Simulation summary

Crystal	Space group	Method	Result
Nb3W4Mo4	C2/m	DFT-r2SCAN	unscreened Drude plasma frequency ħω_p 7.02 eV; minimum unscreened ħω_p over polarizations 6.73 eV; energy of the lowest plasmon mode 10.84 eV; −ε′/ε″ (633 nm) 0.12; solar absorptance at zero transmittance 34 %; visible light transmittance of a 10 nm film 17 %
TaMoSe4	P-6m2	r2SCAN+rVV10	unscreened Drude plasma frequency ħω_p 1.67 eV; minimum unscreened ħω_p over polarizations 0.47 eV; energy of the lowest plasmon mode 21.28 eV; interband absorption edge 1.10 eV; solar absorptance at zero transmittance 65 %; visible light transmittance of a 10 nm film 41 %
Pd5AlTe	P4/mmm	DFT-r2SCAN	unscreened Drude plasma frequency ħω_p 3.37 eV; −ε′/ε″ (633 nm) 0.54; solar absorptance at zero transmittance 36 %; visible light transmittance of a 10 nm film 23 %; spectral extent of optical hyperbolicity 0.00 eV; mean imaginary part of the interband dielectric function from 800 to 2500 nm 46
VRhB3	Cmcm	DFT-r2SCAN	unscreened Drude plasma frequency ħω_p 3.76 eV; minimum unscreened ħω_p over polarizations 2.86 eV; energy of the lowest plasmon mode 23.46 eV; solar absorptance at zero transmittance 44 %; visible light transmittance of a 10 nm film 22 %; spectral extent of optical hyperbolicity 0.00 eV
Y5CTe5	C2/m	r2SCAN+rVV10	unscreened Drude plasma frequency ħω_p 2.43 eV; minimum unscreened ħω_p over polarizations 2.07 eV; energy of the lowest plasmon mode 0.96 eV; width Δ(ħω) of the transparency band above the plasmon 0.65 eV; solar absorptance at zero transmittance 70 %; visible light transmittance of a 10 nm film 49 %
Sc4C2ON	I-4m2	DFT-r2SCAN	unscreened Drude plasma frequency ħω_p 3.64 eV; minimum unscreened ħω_p over polarizations 3.01 eV; energy of the lowest plasmon mode 13.49 eV; solar absorptance at zero transmittance 59 %; visible light transmittance of a 10 nm film 51 %; spectral extent of optical hyperbolicity 0.00 eV
Sr3InAlSn2	Imm2	DFT-r2SCAN	unscreened Drude plasma frequency ħω_p 2.35 eV; minimum unscreened ħω_p over polarizations 1.00 eV; energy of the lowest plasmon mode 0.64 eV; interband absorption edge 0.62 eV; width Δ(ħω) of the transparency band above the plasmon 0.00 eV; solar absorptance at zero transmittance 57 %
Ba2NiRuO6	Fm-3m	r2SCAN+U	unscreened Drude plasma frequency ħω_p 1.27 eV; energy of the lowest plasmon mode 0.62 eV; width Δ(ħω) of the transparency band above the plasmon 0.45 eV; solar absorptance at zero transmittance 73 %; visible light transmittance of a 10 nm film 46 %; mean imaginary part of the interband dielectric function from 800 to 2500 nm 0.92
Ca3Pd2Au	Cmmm	DFT-r2SCAN	unscreened Drude plasma frequency ħω_p 4.99 eV; minimum unscreened ħω_p over polarizations 4.82 eV; energy of the lowest plasmon mode 10.51 eV; −ε′/ε″ (633 nm) 1.5; solar absorptance at zero transmittance 31 %; visible light transmittance of a 10 nm film 47 %
YNi3Al2	P6/mmm	DFT-r2SCAN	unscreened Drude plasma frequency ħω_p 4.23 eV; minimum unscreened ħω_p over polarizations 1.91 eV; energy of the lowest plasmon mode 15.63 eV; −ε′/ε″ (633 nm) 0.56; solar absorptance at zero transmittance 37 %; visible light transmittance of a 10 nm film 32 %
Ni2Cu2Ga	C2/m	DFT-r2SCAN	unscreened Drude plasma frequency ħω_p 6.55 eV; minimum unscreened ħω_p over polarizations 6.37 eV; energy of the lowest plasmon mode 14.78 eV; −ε′/ε″ (633 nm) 0.51; solar absorptance at zero transmittance 34 %; visible light transmittance of a 10 nm film 32 %
YNbNi	Pmmn	DFT-r2SCAN	unscreened Drude plasma frequency ħω_p 3.19 eV; minimum unscreened ħω_p over polarizations 1.69 eV; energy of the lowest plasmon mode 14.15 eV; −ε′/ε″ (633 nm) 0.23; solar absorptance at zero transmittance 38 %; visible light transmittance of a 10 nm film 22 %
SrZn4	I4/mmm	DFT-r2SCAN	unscreened Drude plasma frequency ħω_p 6.20 eV; minimum unscreened ħω_p over polarizations 5.80 eV; energy of the lowest plasmon mode 10.82 eV; −ε′/ε″ (633 nm) 0.98; solar absorptance at zero transmittance 27 %; visible light transmittance of a 10 nm film 26 %
Y3Ni8Al	R3m	DFT-r2SCAN	unscreened Drude plasma frequency ħω_p 2.59 eV; minimum unscreened ħω_p over polarizations 2.25 eV; energy of the lowest plasmon mode 14.16 eV; −ε′/ε″ (633 nm) 0.22; solar absorptance at zero transmittance 39 %; visible light transmittance of a 10 nm film 24 %
CaScAuZn	P4mm	DFT-r2SCAN	unscreened Drude plasma frequency ħω_p 4.38 eV; minimum unscreened ħω_p over polarizations 3.34 eV; energy of the lowest plasmon mode 11.96 eV; −ε′/ε″ (633 nm) 0.54; solar absorptance at zero transmittance 39 %; visible light transmittance of a 10 nm film 43 %
ThIr2Ge2	P4/nmm	DFT-r2SCAN	unscreened Drude plasma frequency ħω_p 3.53 eV; minimum unscreened ħω_p over polarizations 1.86 eV; energy of the lowest plasmon mode 17.75 eV; solar absorptance at zero transmittance 49 %; visible light transmittance of a 10 nm film 28 %; spectral extent of optical hyperbolicity 0.00 eV
SrMgAuZn2	Imm2	DFT-r2SCAN	unscreened Drude plasma frequency ħω_p 5.93 eV; minimum unscreened ħω_p over polarizations 5.59 eV; energy of the lowest plasmon mode 9.87 eV; −ε′/ε″ (633 nm) 1.9; solar absorptance at zero transmittance 25 %; visible light transmittance of a 10 nm film 43 %
Ta2BAs	P6_3/mmc	DFT-r2SCAN	unscreened Drude plasma frequency ħω_p 2.94 eV; minimum unscreened ħω_p over polarizations 2.80 eV; energy of the lowest plasmon mode 21.56 eV; solar absorptance at zero transmittance 48 %; visible light transmittance of a 10 nm film 28 %; spectral extent of optical hyperbolicity 0.00 eV
Sc2HfZn8	C2/m	DFT-r2SCAN	unscreened Drude plasma frequency ħω_p 3.77 eV; minimum unscreened ħω_p over polarizations 3.07 eV; energy of the lowest plasmon mode 13.54 eV; −ε′/ε″ (633 nm) 0.02; solar absorptance at zero transmittance 40 %; visible light transmittance of a 10 nm film 23 %
Ba2Mg6Ag3	P-62m	DFT-r2SCAN	unscreened Drude plasma frequency ħω_p 3.93 eV; minimum unscreened ħω_p over polarizations 3.49 eV; energy of the lowest plasmon mode 8.03 eV; −ε′/ε″ (633 nm) 1.4; solar absorptance at zero transmittance 24 %; visible light transmittance of a 10 nm film 37 %
CoGaGe	F-43m	DFT-r2SCAN	unscreened Drude plasma frequency ħω_p 6.74 eV; energy of the lowest plasmon mode 17.43 eV; −ε′/ε″ (633 nm) 0.19; solar absorptance at zero transmittance 38 %; visible light transmittance of a 10 nm film 30 %; mean imaginary part of the interband dielectric function from 800 to 2500 nm 18
SrPd2Sb2	P2_1/m	DFT-r2SCAN	unscreened Drude plasma frequency ħω_p 4.01 eV; minimum unscreened ħω_p over polarizations 2.41 eV; energy of the lowest plasmon mode 13.37 eV; −ε′/ε″ (633 nm) 0.83; solar absorptance at zero transmittance 39 %; visible light transmittance of a 10 nm film 56 %
Cu4Ag3Au2	C2/m	DFT-r2SCAN	unscreened Drude plasma frequency ħω_p 7.98 eV; minimum unscreened ħω_p over polarizations 7.70 eV; −ε′/ε″ (633 nm) 2.2; solar absorptance at zero transmittance 18 %; visible light transmittance of a 10 nm film 46 %; spectral extent of optical hyperbolicity 0.00 eV
NiPdAl	P4/nmm	DFT-r2SCAN	unscreened Drude plasma frequency ħω_p 5.14 eV; minimum unscreened ħω_p over polarizations 4.75 eV; energy of the lowest plasmon mode 17.24 eV; −ε′/ε″ (633 nm) 0.11; solar absorptance at zero transmittance 43 %; visible light transmittance of a 10 nm film 29 %